compound  symmetry  system  method  result
ordered BeTe0.5Se0.5  I-42d, #122  interstitial Be (Be_i)  r2SCAN with HSE06 band edges  number of unpaired electrons per defect of charge +2 0.00; number of unpaired electrons per defect of charge +1 1; number of unpaired electrons per defect of charge 0 0.00; number of unpaired electrons per defect of charge -1 1
Y4Ga2O9 (yttrium gallium oxide)  P21/c, #14  Cr substitutional on Ga (Cr_Ga), Wyck. 4e, frac. coords [0.45, 0.17, 0.12]  r2SCAN with HSE06 band edges  number of unpaired electrons per defect of charge -3 4
Y3Cu3Sb4 (yttrium copper antimonide)  I-43d, #220  C substitutional on Sb (C_Sb)  r2SCAN with HSE06 band edges  number of unpaired electrons per defect of charge 0 1; number of unpaired electrons per defect of charge -1 0.00
AlTaO4  I41md  interstitial H  r2SCAN with HSE06 band edges  number of unpaired electrons per defect of charge +1 0.00; number of unpaired electrons per defect of charge 0 1; number of unpaired electrons per defect of charge -1 0.00